* Ge(111) capped by a monolayer of H, one on each topmost Ge, etch step I(g) → I (on its neighbour Ge), with the surface's Ge-Ge (the named bond) parted, which frees GeI3 (the first reaction of I• near the Ge-Ge back bond of (*Ge)GeI3), 1.25 nm² surface cell: transition-state theory on HSE06-D3(BJ)//r²SCAN+rVV10 with a ωB97M-V cluster correction (remark: r2SCAN+rVV10 missed its lab check on barriers; a barrierless path may exist; a lower path may exist; another bond may react more easily; semilocal DFT tends to lower or remove radicals' barriers; without the halogen atom's spin-orbit coupling) log10 r (r in s⁻¹ per free site) from the gas phase at 1 Torr, 25 °C -5.4, log10 r (r in s⁻¹ per free site) from the gas phase at 1 Torr, 250 °C -1.4, log10 r (r in s⁻¹ per free site) from the gas phase at 1 Torr, 600 °C 0.9
* α-cristobalite SiO2(101) slab with 4.9 single Si–OH groups per square nanometer of surface, reaction O-NbF4* + H2O → O-NbF3(OH)* + HF (co-reactant's ligand exchange; following O-H* + NbF5 → O-NbF4* + HF; the grafted Nb is bonded to one O and one OH of the surface), 1.63 nm² supercell: transition-state theory on HSE06-D3(BJ)//r²SCAN+rVV10 (remark: r2SCAN+rVV10 missed its lab check on barriers; the products lie above the transition state) log10 of the barrier-crossing rate in s⁻¹ per vacant site from the gas phase at 200 °C and 1 Torr 1.8, log10 of the barrier-crossing rate in s⁻¹ per vacant site from the gas phase at 300 °C and 1 Torr 1.8, log10 of the barrier-crossing rate in s⁻¹ per vacant site from the gas phase at 400 °C and 1 Torr 1.7, log10 k for the surface reaction of the adsorbed reactant (k in s⁻¹, 100 °C) 1.2, log10 k for the surface reaction of the adsorbed reactant (k in s⁻¹, 200 °C) 3.5, log10 k for the surface reaction of the adsorbed reactant (k in s⁻¹, 300 °C) 5.0